| formula | space group | system | method | remark | result |
|---|---|---|---|---|---|
| In4S3Se3 | Cm | neutral In vacancy (site 4 of 4), 30-atom cell | TASK | - | net spin magnetization integrated over the cell 1 μB; highest spin moment of any atom 0.376 μB |
| orthorhombic Fe<sub>2</sub>ZrO<sub>5</sub> | #63 | neutral O vacancy defect (VO) (next to 2 Fe and 2 Zr), 48-atom host supercell | HSE | - | net spin magnetization integrated over the cell 0.000 μB; highest spin moment of any atom 4.125 μB |
| Ti3SiO8 | Cm | V substituting for Ti (5-fold site), 1 in 9 | r2SCAN+D3(BJ)-ATM | - | net spin magnetization integrated over the cell 1 μB |
| tetragonal germanium disulfide | #137 | Sc incorporated on the Ge sublattice (ScGe), site fraction 1/8 | SOGGA11 | doubtful: the moment doesn't fit the electron count, so bands are partly filled on this k-mesh | net spin magnetization integrated over the cell 0.554 μB; highest spin moment of any atom 0.068 μB |
| trigonal RbAgPtF<sub>6</sub> | #149 | O incorporated on the F sublattice (OF), 5.56% O doping | r2SCAN+D3(BJ)-ATM | - | net spin magnetization integrated over the cell 1 μB; highest spin moment of any atom 0.460 μB |
| monoclinic ordered AgGaS<sub>0.5</sub>Te<sub>1.5</sub> | #5 | Sb incorporated on the Te sublattice (SbTe) (site 1 of 2), site fraction 1/12 | LDA | - | net spin magnetization integrated over the cell 0.903 μB; highest spin moment of any atom 0.442 μB |
| monoclinic Cs<sub>2</sub>Li<sub>2</sub>ThSe<sub>4</sub> | #12 | neutral Li vacancy defect (VLi), 27-atom host supercell | TM | - | net spin magnetization integrated over the cell 0.988 μB; highest spin moment of any atom 0.136 μB |
| monoclinic Ba<sub>2</sub>UCu<sub>2</sub>S<sub>5</sub> | #12 | neutral Cu vacancy defect (VCu), 30-atom host supercell | PBEsol+SOC | doubtful: the moment doesn't fit the electron count, so bands are partly filled on this k-mesh | net spin magnetization integrated over the cell 3.924 μB; highest spin moment of any atom 1.375 μB; highest atom-resolved orbital moment m<sub>L</sub> in absolute value 1.812 μB |
| tetragonal LiMnSb | #129 | neutral interstitial H atom (H<sub>i</sub>), 24-atom host supercell | MS2 | - | net spin magnetization integrated over the cell 1 μB; highest spin moment of any atom 4.123 μB |
| Hf3RhCo2 | P4/mmm | Al substituting for Co, 1 in 8 | GGA-PBEsol | doubtful | net spin magnetization integrated over the cell 0.750 μB; highest spin moment of any atom 0.811 μB |
| rhombohedral calcium hexafluoroplatinate | #148 | Al incorporated on the Pt sublattice (AlPt), site fraction 1/4 | GGA-PBEsol | - | net spin magnetization integrated over the cell 1 μB; highest spin moment of any atom 0.135 μB |
| trigonal TiSn<sub>3</sub>SSe<sub>7</sub> | #156 | Fe incorporated on the Ti sublattice (FeTi), site fraction 1/4 | BEEF-vdW | doubtful: the moment doesn't fit the electron count, so bands are partly filled on this k-mesh | net spin magnetization integrated over the cell 3.339 μB; highest spin moment of any atom 2.920 μB |